Mo3Si (trimolybdenum silicide) (Pm-3n), V_Mo–N complex, nitrogen with 1 Si and 3 Mo in its coordination shell
functional: r²SCAN
N vibrational energy ħω (lowest of three modes, frozen host lattice): 34 meV
N LVM energy (middle of 3 modes, fixed host): 59 meV
highest N vibrational frequency ħω in the rigid-lattice approximation: 62 meV